Calculated properties

According to RPBE ΔSCF on r2SCAN+rVV10 geometries, a surface Ir atom (bonded to 9 Ir, and to N and Si of the adsorbate; level with the adsorbate-free surface's top heavy atom) beside reacted trisilylamine (split into H3NSi3 (on Ir) and 6 × H (on Ir)) on bare Ir(111) (coverage 0.98 per nm²) (remark: its lab check passed, but had no case like this; other products may be lower) has an Ir 4f7/2 binding energy (referenced to the Fermi level, calibrated to one measured line) of 60.79 eV and a ΔEB(Ir 4f7/2) relative to the substrate line of -0.02 eV.